Q: What does r2SCAN+rVV10//rev-vdW-DF2 give for HI(ads) → H(ads) + I(ads) over Mo(110) at 1.7 nm⁻² C6H6 precoverage (simulation cell of 1.75 nm² in the surface plane) (remark: the same calculation in rev-vdW-DF2 missed its lab check on clean surfaces' barriers; any barrier to entering the layer is left out)?
A: The energy of the transition state relative to the gas-phase reactant is -0.95 eV.